First-principles data

When a thin film exposing the (100) face of TiCo2Al2 (approximately 11 Å thick) is calculated with EV93 (remark: doubtful), the work function is 3.38 eV.

We ran PBEsol on Pd7InSb2 (#139) and found that its elastic constant C33 is 200.4 GPa, its elastic constant C44 is 66.94 GPa, its Poisson's ratio (Hill average) is 0.360, its longitudinal speed of sound in a polycrystal is 4.524 km/s, its transverse speed of sound in a polycrystal is 2.116 km/s and its elastic Debye temperature is 273.1 K.